First-principles data

Compound & Symmetry & Case & Theory & Remark & Result & measured \\
\hline
Sc2InGa2N5 & C2/m & - & HSE06 hybrid DFT & - & cell volume per atom 10.8 Å³/atom & - \\
ScAgGa & #187 & - & HISS & - & lowest ω_opt(Γ) (< 0 if imaginary) 96.46 1/cm & - \\
Cs2Ta2TeSSe4 & P1 & on the lattice of Cs2V2TeSSe4 & DFT (PBEsol) & without LO-TO splitting & maximum zone-center phonon frequency (no LO-TO splitting) 394 1/cm & - \\
Cs2PdF6 & P-3m1 & - & DFT (PBEsol) & - & lowest ω_opt(Γ) (< 0 if imaginary) 51.52 1/cm; ε_∞ (isotropic average) 2.646; directionally averaged long-wavelength refractive index 1.627; extraordinary minus ordinary refractive index -0.041 & - \\
MgCd2ZnSO3 & #6 & ε_[010] = -0.8%, uniaxial & r2SCAN+rVV10 & - & cell volume per atom 15.5 Å³/atom & - \\
In2GaN3 & #156 & - & PBE0 & - & theoretical direct band gap 1.577 eV & - \\
ScTlGeCl6 & P312 & - & GLLB-SC & - & hole eff. mass (directional harmonic avg.) 2.546 m_e & - \\
InAl3N2As2 & P3m1 & at 20 GPa & HISS & - & cell volume per atom 15.0 Å³/atom & - \\
Ga4AsBi3 & #121 & - & r2SCAN meta-GGA & - & DOS within ~0.4 eV of E_F 0.059 states/eV per atom & - \\
K2TiH6 & #189 & cell parameters taken from K2HfH6 & r2SCAN meta-GGA & - & lowest ω_opt(Γ) (< 0 if imaginary) 74.89 1/cm; ε_∞ (isotropic average) 4.009; directionally averaged long-wavelength refractive index 2.002; extraordinary minus ordinary refractive index 0.448 & - \\
Cu2NiPbO4 & #10 & - & r2SCAN meta-GGA & not the ground state & magnetization M 0.25 μB/atom & - \\
RbNaZnS2 & #15 & sheared by +1.8% between the [010] and [100] axes & DFT (PBEsol) & - & static relative permittivity 10.4 & - \\
LiLaTe2 & #166 & - & DFT (PBEsol) & - & bulk elastic modulus 34 GPa & - \\
Al2SSe2 & #9 & - & DSH & - & theoretical energy gap 4.35 eV & - \\
scheelite-type strontium molybdate & #88 & biaxial ε_∥ = +3%, (100) plane & r2SCAN+rVV10 & - & total energy per atom referenced to zero strain 8.540 meV atom⁻¹; average in-plane stress (σ_xx + σ_yy)/2 (tensile > 0) 3.086 GPa & - \\
BaO4Br2 & Ccce & - & MACE-MPA-0+D3(BJ) (machine-learned potential) & - & E_form -1.12 eV per atom & - \\
Ti2Ru3Al & P4/mmm & +3.6% biaxial strain in the (001) plane, other dimensions held & MS-B86bl & doubtful & DOS within ~0.2 eV of E_F 0.491 states/eV per atom & - \\
copper dialuminide & #10 & - & r2SCAN meta-GGA & - & volumetric mass density 4.601 g cm⁻³; mean distance to the closest neighbouring atom 2.607 Å; lattice parameter along the a axis 4.692 Å; lattice constant b 2.752 Å; c lattice constant 6.575 Å; conventional-cell β 92.29 deg & CuAl2 (C16, I4/mcm): density 4.357 g/cm³ \\
ceria (CeO2) & - & ε_[110] = +2.4%, uniaxial & HSE06+BSE & doubtful & binding energy E_bind of the lowest momentum-direct exciton 0.417 eV; excitation energy of the lowest-lying bright excitonic state 3.191 eV; n(589 nm) with excitonic effects 2.744 & unstrained CeO2 (cubic, Fm-3m): refractive index 2.2 (at 5000 nm) \\
AlBN2 & #156 & at 2.5 GPa & HLE17 & - & theoretical energy gap 5.36 eV & - \\
Ca3BiBrCl2 & #123 & - & HSE06 hybrid DFT & - & lowest ω_opt(Γ) (< 0 if imaginary) -50.82 1/cm & - \\
δ-Al3Ni2 & - & sheared by +0.75% between the [0001] and [11-20] axes & MACE-MPA-0 (machine-learned potential) & - & total energy per atom referenced to zero strain 0.215 meV atom⁻¹; stress in shear 0.661 GPa & - \\
Mn3MoRu2 & #123 & - & DFT (PBEsol) & doubtful & elastic tensor component C13 192.4 GPa; elastic tensor component C33 329.8 GPa; elastic tensor component C44 111.2 GPa; largest single-site spin moment (m_max) 2.774 μB; Hill-averaged Poisson ratio 0.332; longitudinal sound velocity v_l (polycrystalline) 5.997 km s⁻¹ & - \\
Zn3CoN & #123 & - & r2SCAN+rVV10 & - & magnetization M 0.18 μB/atom & - \\